Calculated properties

- Nb2NiB2 [Cmmm]: r2SCAN ε″ (interband, 3 eV) 18, ε″ (interband, 5 eV) 11
- rhombohedral CaMg2Au4Al [R-3m]: r2SCAN ε″ (interband, 3 eV) 7.8, ε″ (interband, 5 eV) 3.4
- tetragonal YPd12In3 [P4/mmm]: r2SCAN ε″ (interband, 3 eV) 12, ε″ (interband, 5 eV) 6.2
- Sr6BiO8 [Fm-3m]: r2SCAN ε″ (interband, 3 eV) 0.25, ε″ (interband, 5 eV) 2.6
- tetragonal Ca2IrPt3Ge4 [P-4m2]: r2SCAN ε″ (interband, 0.5 eV) 44, ε″ (interband, 0.75 eV) 47, ε″ (interband, 1 eV) 35, ε″ (interband, 1.25 eV) 31, ε″ (interband, 1.5 eV) 28, ε″ (interband, 2 eV) 16
- monoclinic Ag2Ga3Al3 [C2/m]: r2SCAN ε″ (interband, 0.5 eV) 154, ε″ (interband, 0.75 eV) 104, ε″ (interband, 1 eV) 69, ε″ (interband, 1.25 eV) 47, ε″ (interband, 1.5 eV) 37, ε″ (interband, 2 eV) 25
- SmCoC2 [Amm2]: r2SCAN ε″ (interband, 3 eV) 11, ε″ (interband, 5 eV) 7.1
- ScVMn4 [R3m]: r2SCAN ε″ (interband, 0.5 eV) 34, ε″ (interband, 0.75 eV) 26, ε″ (interband, 1 eV) 29, ε″ (interband, 1.25 eV) 31, ε″ (interband, 1.5 eV) 30, ε″ (interband, 2 eV) 27